Computed values

When CaCoP₂O₇ [#2] is calculated with r2SCAN, the highest spin moment of any atom is 2.720 μ_B.
We ran r2SCAN on CaSnO₃ [#160] and found that its computed direct gap Eg,dir is 3.660 eV.
When BaSrZr₂O₆ [#25] is calculated with PBE (remark: doubtful), the hole effective mass (harmonic mean over directions) is 1.268 m_0.
We ran PBE+D3(BJ) on In2GaSe3 [C2/m] (-3% biaxial strain in the (001) plane) and found that its computed VBM–CBM gap is 1.0 eV.
When Ta5MoN6 [P-6m2] is calculated with SCAN, the density of states N(E) averaged over approximately EF ± 0.4 eV is 0.165 states/eV per atom.
We ran HSE06@PBE on Na₂SnO₂ [#19] and found that its computed VBM–CBM gap is 3.2 eV.
When ReMoO₆ [#129] is calculated with SevenNet-l3i5 (machine-learned potential), the bulk elastic modulus is 134 GPa.
When Sn₂HfS₆ [#164] ((0001) plane strained biaxially by -2%) is calculated with PBEsol, the electron band mass is 0.48 m_0.